First-principles data

crystal & space group & functional & result \\
\hline
K$_2$H$_7$P$_3$O$_9$ & P$\bar{1}$ & r2SCAN shifted to the HSE06 gap & direct-transition absorption onset at α = 1 × 10⁴ cm⁻¹ 8.35 eV; computed optical absorption onset relative to E$_g$ 0.01 eV; direct-transition absorption onset at α = 10 × 10⁴ cm⁻¹ 8.62 eV; linear absorption coefficient (direct transitions, 589 nm) 0.00 per μm; maximum theoretical PV efficiency for a 0.5-micrometer-thick absorber (direct absorption only) 0.0 % \\
TlAgHfS$_3$ & P2$_1$/m & r2SCAN & computed bandgap energy 1.38 eV \\